Computed values

formula & symmetry & theory & result \\
\hline
C$_9$H$_{10}$CoO$_9$ & P$\bar{1}$ & r2SCAN+U+rVV10 & cobalt 3d occupation number per atom 7.2; occupied Co 3d band center relative to the valence band maximum -2.29 eV; hydrogen 1s occupation number per atom 0.5; occupied H 1s band center relative to the valence band maximum -7.11 eV; carbon 2p occupation number per atom 2.4; occupied C 2p band center relative to the valence band maximum -5.25 eV \\
C8H12Br2Se & C2/c & r2SCAN+rVV10 shifted to the HSE06 gap & RI at 589 nm (19° from the c axis) 1.74; refractive index n along [010] at λ = 589 nm 1.94; refractive index n at 13° from [100] (λ = 589 nm) 2.02 \\
Ca$_3$NiPd intermetallic & P2$_1$/m & r²SCAN & nickel 3d occupation number per atom 9.1; centre of gravity of the occupied Ni 3d states with respect to the Fermi energy -1.70 eV; palladium 4d occupation number per atom 9.7; centre of gravity of the occupied Pd 4d states with respect to the Fermi energy -2.91 eV \\
barium actinium neptunium oxide (Ba$_2$AcNpO$_6$) & P2$_1$/c & r²SCAN & V/N 18.1 Å^3/atom \\
dysprosium chromate & I4$_1$22 & r2SCAN+U & K/μ 2.76; P-wave velocity V$_P$ 6.02 km/s; shear wave velocity 2.97 km/s; mean sound velocity v$_m$ 3.34 km/s; characteristic Debye temperature Θ 421 K; glass limit of κ$_{lat}$ 1.2 W/m·K \\
Ca2HfZrO6 & P21/c & r²SCAN & mean Bader charge on calcium atoms 1.60 e; mean Bader charge on hafnium atoms 2.69 e; mean Bader charge on zirconium atoms 2.65 e; mean Bader charge on oxygen atoms -1.42 e \\
BiSn4Te5 & I4/m & r2SCAN+rVV10 & formation energy -0.22 eV per atom \\
cobalt ruthenium telluride (CoRuTe$_4$) & P2$_1$/c & r²SCAN & ω$_p$ 1.90 eV; rms Fermi velocity ⟨v_F²⟩^(1/2) 3.08 ×10⁵ m/s; ρ$_{0λ}$ product 45.2 ×10⁻¹⁶ Ω m²; lowest Drude plasma frequency 1.54 eV; largest principal plasma frequency 2.14 eV; ρ × λ (best axis) 37.1 ×10⁻¹⁶ Ω m² \\
TaNb2Zn & P4mm & r²SCAN & modulus of the zinc nuclear quadrupole coupling e²Qq/h 7.36 MHz; maximum zinc nuclear quadrupole resonance (NQR) frequency 2.21 MHz \\
iron germanide (Fe$_3$Ge$_2$) & P$\bar{6}$m2 & r²SCAN & real part ε$_1$ of the complex permittivity for 633 nm light -0.85; imaginary part of the dielectric function at 633 nm 24 \\
Hf$_5$Co$_2$ intermetallic & C2/c & r²SCAN & minimum Hf–Co interatomic distance 2.51 angstrom \\
H$_3$NO$_6$Sr$_2$ & P$\bar{6}$2m & r²SCAN & K/μ 2.91; P-wave velocity V$_P$ 4.98 km/s; shear wave velocity 2.42 km/s; mean sound velocity v$_m$ 2.72 km/s; characteristic Debye temperature Θ 362 K; glass limit of κ$_{lat}$ 1.1 W/m·K \\